HfNi$_2$Si$_2$ (I4/mmm, no. 139); rVV10; average DOS within approximately ±0.4 eV of the Fermi level 0.553 states/eV per atom
Ni5Ge3 (P63/mcm), neutral Ni vacancy (5-fold site), 32-atom cell; MS-B86bl; average DOS within approximately ±0.4 eV of the Fermi level 0.411 states/eV per atom
Hf$_2$IrNi$_3$Si$_4$ (P$\bar{4}$m2, no. 115), Al dopant on a Ni site (AlNi) (8-fold site), 1 in 12; HSE06; average DOS within approximately ±0.4 eV of the Fermi level 0.236 states/eV per atom
TiTaW$_6$ (P4/mmm, no. 123), Pb dopant on a Ta site (PbTa), 1 in 4; rVV10; average DOS within approximately ±0.4 eV of the Fermi level 0.617 states/eV per atom